DFT results

Q: What does r²SCAN give for wurtzite HgTe (P63mc)?
A: The G_VRH is 13.25 GPa, the Hill Young's modulus EH is 35.76 GPa, the elastic stiffness constant C11 is 58.32 GPa, the elastic stiffness constant C12 is 33.87 GPa, the elastic stiffness constant C13 is 25.47 GPa and the elastic stiffness constant C33 is 70.91 GPa.
Measurements on HgTe (F-43m) find a shear modulus of 14.6 GPa (290 K, Hill average from single-crystal stiffnesses) and a Young's modulus of 39.4 GPa (290 K, Hill average from single-crystal stiffnesses).

Task: estimate the rVV10 result for CTe2 (P42/mnm).
Answer: cell volume per atom 35.1 A^3/atom

Q: What does HSE06 give for Li2EuGeS4 (I-42m, no. 121) (+0.75% (100) biaxial strain)?
A: The net magnetization is 0.88 Bohr magnetons per atom.

Q: What does HSE06 give for Rb4HfSe4 (I-42m, no. 121) (+1.5% (001) biaxial strain) (remark: doubtful: two programs disagree under PBEsol)?
A: The cell parameter along the c axis is 13.83 Å.

Task: estimate the PET-MAD-S 1.6 (machine-learned potential) result for GaB2NSb2 (P3m1, no. 156).
Answer: bulk elastic modulus 102 GPa

Q: What does r²SCAN give for W5MoN6 (P3m1, no. 156)?
A: The lattice parameter a is 2.906 Å, the cell parameter along the c axis is 19.17 Å, the theoretical density is 13.02 g/cm3, the average nearest-neighbor distance is 1.989 Å, the minimum first-shell distance around N is 1.972 Å and the maximum distance from N to its first-shell neighbors is 2.074 Å.

Task: estimate the r2SCAN+SOC result for Zr3Ga3Al2 (Pmmm).
Answer: D(E) averaged from about 0.2 eV below to about 0.2 eV above EF 0.453 states/eV per atom

Task: estimate the PBEsol result for B4SbAsP2 (Pm, no. 6) (shear strain of +1.5% between the [010] and [001] directions) (remark: doubtful: the gap is so narrow that the bands may be inverted).
Answer: hole effective mass mh* harmonically averaged over directions 0.339 m0

Q: What does PET-MAD-S 1.6 (machine-learned potential) give for Li2CdSiTe4 (I-42m)?
A: The G_VRH is 13.38 GPa, the Hill Young's modulus EH is 34.80 GPa, the elastic stiffness constant C11 is 43.12 GPa, the elastic stiffness constant C12 is 27.74 GPa, the elastic stiffness constant C13 is 20.89 GPa and the elastic stiffness constant C33 is 38.72 GPa.

Task: estimate the optB88-vdW+SOC result for δ-Al3Ni2.
Answer: calculated E_gap 0.00 eV

Q: What does rev-vdW-DF2 give for Sn2Mo2S3Se5 (P3m1, no. 156)?
A: The cell volume per atom is 22.0 A^3/atom.

Task: estimate the r2SCAN-L result for AlB3N3P (P-6m2, no. 187).
Answer: calculated E_gap 0.36 eV

Task: estimate the BEEF-vdW result for Rh4AuCd3 (P4/mmm, no. 123) (lattice parameters set to Rh4AuIn3 values).
Answer: D(E) averaged from about 0.2 eV below to about 0.2 eV above EF 1.350 states/eV per atom

Q: What does PBEsol+SOC give for vanadium dioxide (Pbcn, no. 60)?
A: The D(E) averaged from about 0.4 eV below to about 0.4 eV above EF is 0.482 states/eV per atom, the highest spin moment of any atom is 1.077 Bohr magnetons and the magnitude of the largest atomic orbital magnetic moment is 0.031 Bohr magnetons.

Task: estimate the PET-OMAD-S (machine-learned potential) result for InGaSTe (P3m1, no. 156) (remark: doubtful: it includes the strain energy of another functional's geometry).
Answer: E_f -0.37 eV per atom

Q: What does HSE06 give for AgSbSe (Pnma, no. 62) (+1.6% axial strain in the [001] direction)?
A: The calculated minimum direct energy gap is 0.677 eV.

Task: estimate the rVV10 result for CH7Ga3O (P-1, no. 2) (-2.4% (010) biaxial strain).
Answer: cell volume per atom 14.3 A^3/atom

Q: What does LDA give for Mg4Sn2STe5 (P3m1, no. 156)?
A: The D(E) averaged from about 0.4 eV below to about 0.4 eV above EF is 0.074 states/eV per atom.

Q: What does SOGGA11 give for keatite (silicon dioxide)?
A: The me* is 0.57 m0.
Experiment gives SiO2 (amorphous) an electron mass of 0.5 m_e (film, tunnelling effective mass, thermally grown thin oxide, Fowler-Nordheim tunnelling).

Task: estimate the SevenNet-0 (machine-learned potential) result for TiPtNiCd (I-4m2, no. 119) (remark: doubtful: it relaxed to a cell whose proportions differ from the given one's by over 8%).
Answer: elastic stiffness constant C44 39.60 GPa, Poisson's ratio νH in the Hill approximation 0.437, isotropic aggregate VP 3.914 km s⁻¹, shear sound speed (polycrystalline) 1.306 km s⁻¹ and ΘD (elastic) 177.1 K

Q: What does HSE06 give for Ba4Ta2O9 (P6_3/m, no. 176) (-1.2% axial strain in the [1-100] direction)?
A: The calculated minimum direct energy gap is 5.632 eV, the elastic strain energy is 0.975 meV per atom and the applied uniaxial stress (σ > 0 for tension) is -1.268 GPa.

Task: estimate the PBE result for Y16Ni4Zn3Al (R3m).
Answer: net magnetization 0.00 Bohr magnetons per atom

Task: estimate the HSE06 result for zirconium titanate (P-42_1m, no. 113) (-1% axial strain in the [001] direction) (remark: doubtful).
Answer: me* 1.17 m0

Q: What does PBEsol give for ZnAt2 (I-42d, no. 122)?
A: The me* is 0.16 m0.